{"formula": "B₂Zr", "sg": "P6/mmm", "case": "bound Cl–vacancy pair, with the vacancy on the B site,, Cl coordinated by 3 B and 6 Zr", "xc": "r2SCAN", "Cl vibrational energy ħω (lowest of three modes, frozen host lattice) [meV]": 22, "ħω_2 of Cl in the frozen host (ω1 ≤ ω2 ≤ ω3) [meV]": 22, "highest Cl vibrational frequency ħω in the rigid-lattice approximation [meV]": 35}